compound	symmetry	case	functional	remark	result
theta-Al2O3	C2/m	N on O's site, site 4i at 0.5 0 0.76	r2SCAN with HSE06 band edges	-	(+/0) charge transition level above the VBM 1.13 eV; (+/0) charge transition level below the CBM 5.43 eV; (0/-) charge transition level above the VBM 3.44 eV; (0/-) charge transition level below the CBM 3.12 eV
inverse spinel zinc orthostannate	P4122, No. 91	Ho substitutional on Zn, site 4c at 0.25 0.25 0.38	hybrid DFT (HSE06)	4f levels left out	(+/0) charge transition level above the VBM 3.29 eV; (+/0) charge transition level below the CBM 0.03 eV
rutile GeO2	P42/mnm	vacancy of Ge next to a vacancy of O	DFT (r2SCAN)	v_Ge–v_O can rearrange into a lower defect	(-/2-) charge transition level above the VBM 0.77 eV
TlVO(SO4)2	P212121	Cl on O's site, site 4a at 0.21 0.23 0.62	hybrid DFT (HSE06)	further charges may be stable	(+/0) charge transition level above the VBM 1.59 eV; (+/0) charge transition level below the CBM 1.13 eV
MgSnAsP	I212121, No. 24	Sn vacancy	r2SCAN+rVV10 with HSE06 band edges	further charges may be stable	(2+/+) charge transition level above the VBM 0.22 eV; (2+/+) charge transition level below the CBM 1.49 eV; (+/0) charge transition level above the VBM 0.34 eV; (+/0) charge transition level below the CBM 1.37 eV
wurtzite AlN	P63mc	Sc on Al's site next to Sc on Al's site	DFT (r2SCAN)	-	(0/-) charge transition level above the VBM 4.63 eV
C15H10Cl2O	P-1	H vacancy, site 2i at 0.39 0.85 0.26	hybrid DFT (HSE06)	further charges may be stable	(+/0) charge transition level above the VBM 0.85 eV; (+/0) charge transition level below the CBM 2.11 eV
Ga3O3(PO4)	R3m, No. 160	Zn substitutional on Ga	r2SCAN with HSE06 band edges	further charges may be stable	(0/-) charge transition level above the VBM 1.88 eV; (0/-) charge transition level below the CBM 3.56 eV
ε-silver vanadium oxide	-	Sr substitutional on Ag	hybrid DFT (HSE06)	-	(+/0) charge transition level above the VBM 1.87 eV; (+/0) charge transition level below the CBM 0.03 eV
NaZnP	P4/nmm, No. 129	Al substitutional on Zn	hybrid DFT (HSE06)	-	(+/0) charge transition level above the VBM 1.75 eV; (+/0) charge transition level below the CBM 0.02 eV
ilmenite-type magnesium metagermanate	R-3, No. 148	O vacancy	DD-RSH-CAM	-	(2+/+) charge transition level above the VBM 4.59 eV; (2+/+) charge transition level below the CBM 3.09 eV; (+/0) charge transition level above the VBM 4.68 eV; (+/0) charge transition level below the CBM 3.00 eV; (0/-) charge transition level above the VBM 7.04 eV; (0/-) charge transition level below the CBM 0.64 eV
sphalerite zinc telluride	-	Ni substitutional on Zn	hybrid DFT (HSE06)	-	(0/-) charge transition level above the VBM 1.03 eV; (0/-) charge transition level below the CBM 1.29 eV
Be2PN3	Cmc21, No. 36	Cu interstitial	r2SCAN with HSE06 band edges	-	(3+/2+) charge transition level above the VBM 0.27 eV; (3+/2+) charge transition level below the CBM 6.06 eV; (2+/+) charge transition level above the VBM 1.12 eV; (2+/+) charge transition level below the CBM 5.20 eV
MgSn2O5	Cmcm, No. 63	Ce substitutional on Mg	r2SCAN with HSE06 band edges	further charges may be stable	(2+/+) charge transition level above the VBM 2.78 eV; (2+/+) charge transition level below the CBM 0.82 eV
Ba2Ga6O11	Pnnm	Cl on O's site, site 4g at 0.06 0.3 0	hybrid DFT (HSE06)	further charges may be stable	(+/-) charge transition level above the VBM 4.09 eV; (+/-) charge transition level below the CBM 0.45 eV
cubic Ag2O	Pn-3m	Cd on Ag's site	r2SCAN with HSE06 band edges	further charges may be stable	(+/0) charge transition level above the VBM 0.99 eV; (+/0) charge transition level below the CBM 0.15 eV
SrWON2	P1, No. 1	Nb substitutional on W, site 1a at 0.64 0.62 0.11	r2SCAN with HSE06 band edges	-	(0/-) charge transition level above the VBM 0.01 eV; (0/-) charge transition level below the CBM 1.40 eV
SrThBr6	Pmma	Th on Sr's site	r2SCAN+rVV10 with HSE06 band edges	further charges may be stable	(2+/+) charge transition level above the VBM 2.81 eV; (2+/+) charge transition level below the CBM 1.00 eV
ordered Mg0.5Cd0.5SnAs2	I-4, No. 82	C substitutional on As	r2SCAN+rVV10 with HSE06 band edges	-	(0/-) charge transition level above the VBM 0.02 eV; (0/-) charge transition level below the CBM 0.82 eV
monoclinic Cu2SiS3	Cc, No. 9	Si-on-Cu antisite, site 4a at 0 0.09 0	hybrid DFT (HSE06)	further charges may be stable	(3+/+) charge transition level above the VBM 0.22 eV; (3+/+) charge transition level below the CBM 2.23 eV; (+/-) charge transition level above the VBM 1.32 eV; (+/-) charge transition level below the CBM 1.14 eV
Ag2CdSiTe4	I-42m, No. 121	Cd-on-Ag antisite	hybrid DFT (HSE06)	-	(+/0) charge transition level above the VBM 1.10 eV; (+/0) charge transition level below the CBM 0.01 eV
yavapaiite-type BaGe(PO4)2	C2/m	As on Ge's site	hybrid DFT (HSE06)	-	(+/-) charge transition level above the VBM 3.50 eV; (+/-) charge transition level below the CBM 3.03 eV
Bi3InSn2Se8	C2/m	Pm on Sn's site	hybrid DFT (HSE06)	4f levels left out	(+/0) charge transition level above the VBM 0.65 eV; (+/0) charge transition level below the CBM 0.00 eV
sodium gallate	Pna21, No. 33	C substitutional on O, site 4a at 0.04 0.59 0.36	hybrid DFT (HSE06)	further charges may be stable	(4+/3+) charge transition level above the VBM 1.18 eV; (4+/3+) charge transition level below the CBM 3.48 eV; (3+/2+) charge transition level above the VBM 1.29 eV; (3+/2+) charge transition level below the CBM 3.36 eV; (2+/0) charge transition level above the VBM 2.23 eV; (2+/0) charge transition level below the CBM 2.42 eV